Calculated properties

1. monoclinic As4O2S2TeSe (space group Cm, #8): DD-r2SCANH calculated band gap 1.43 eV
2. Ga2Al5P4As3 (space group R3m), on the lattice of Ga2Al5P4Sb3: HISS calculated smallest direct gap 1.924 eV